DFT results

We ran AM05 on CuAl (space group P4mm, #99) and found that its calculated E<sub>g</sub> is 0.00 eV. When CuAl (C2/m) is measured, the band gap is 0 eV (metallic, no gap). When Mg<sub>6</sub>AgZn (space group I4/mmm, #139) is calculated with PET-OMat-S (machine-learned potential), the bulk elastic modulus is 40 GPa. When Cs2AgCl7 (space group I4/mmm) is calculated with DFT (r2SCAN) (remark: doubtful), the direction-averaged hole mass m<sub>h</sub> (harmonic mean) is 1.109 m_0. We ran DFT-LDA on GaAlBSb<sub>3</sub> (space group Imm2, #44) and found that its minimum optical phonon frequency ω<sub>min</sub> at the Γ point (imaginary modes negative) is 53.27 1/cm.